crystal & space group & theory & result \\
\hline
Na3PbCl6 & R-3 & r²SCAN+rVV10 & Bader partial charge averaged over Na sites 0.89 e; Bader partial charge averaged over Pb sites 1.54 e; Bader partial charge averaged over Cl sites -0.70 e \\
tetragonal Y2MgAl2 & P4/mbm & r2SCAN meta-GGA & Bader partial charge averaged over Y sites 1.45 e; Bader partial charge averaged over Mg sites 1.07 e; Bader partial charge averaged over Al sites -1.98 e \\
monoclinic Ni5(Se2O5)2(HSeO3)2Cl4 & C2/c & r²SCAN+U & Bader partial charge averaged over Ni sites 1.35 e; Bader partial charge averaged over H sites 0.64 e; Bader partial charge averaged over Se sites 2.10 e; Bader partial charge averaged over Cl sites -0.65 e; Bader partial charge averaged over O sites -1.13 e \\
orthorhombic Mg2Pd3Al & Cmmm & r2SCAN meta-GGA & Bader partial charge averaged over Mg sites 1.59 e; Bader partial charge averaged over Pd sites -1.64 e; Bader partial charge averaged over Al sites 1.74 e \\
FeCl4 & Cmmm & r²SCAN+U+rVV10 & Bader partial charge averaged over Fe sites 1.64 e; Bader partial charge averaged over Cl sites -0.41 e \\
MoP2O6(P2O7) & P212121 & r2SCAN meta-GGA & Bader partial charge averaged over Mo sites 2.99 e; Bader partial charge averaged over P sites 3.86 e; Bader partial charge averaged over O sites -1.42 e \\
tetragonal Hf2TiRh & P4/mmm & r2SCAN meta-GGA & Bader partial charge averaged over Hf sites 0.85 e; Bader partial charge averaged over Ti sites 0.47 e; Bader partial charge averaged over Rh sites -2.17 e \\
orthorhombic La4CuAu & Pnma & r2SCAN meta-GGA & Bader partial charge averaged over La sites 0.80 e; Bader partial charge averaged over Cu sites -1.47 e; Bader partial charge averaged over Au sites -1.73 e \\